At the r2SCAN+rVV10 level, Ba2MnInS5 in Cmc21 shows a hole mass (along a) of 2.1 m_e, a hole mass (along b) of 13 m_e and a hole mass (along c) of 38 m_e.